DFT results

crystal	symmetry	theory	density [g/cm³]	energy above competing phases [meV/atom]	cohesive energy [eV/atom]
Ca$_{3}$MgSi$_{2}$	No. 26	r²SCAN+rVV10	2.23	10	3.54